First-principles data

Fe4O4(AsO4)3 (P-43m) was studied in r2SCAN+U (remark: has imaginary modes; without LO-TO splitting), where its highest-frequency Γ mode without LO–TO splitting equals 880 cm⁻¹.